At the r2SCAN+rVV10 level, α-PbO2-type TiO2 with 1 Dy for Ti and 1 Ta for Ti in 16 formula units (lowest arrangement found, stress-free, space group P1) (remark: not checked against measurements; the α-PbO2-type cell's phonons weren't tested) shows a shortest lattice constant of 4.600 Å, a middle lattice constant of 4.933 Å, a longest lattice constant of 5.525 Å, a volume per formula unit of 31.34 Å³ and a largest displacement from an ideal site of 0.36 Å. At the r2SCAN+rVV10 level, anatase TiO$_{2}$ co-doped with 1 B and 1 Ta on Ti sites per 16 formula units (lowest-energy configuration found, zero stress, space group P1) (remark: not checked against measurements) shows a shortest lattice constant of 3.786 Å, a middle lattice constant of 3.787 Å, a longest lattice constant of 9.491 Å, a volume per formula unit of 34.02 Å³ and a largest displacement from an ideal site of 1.12 Å.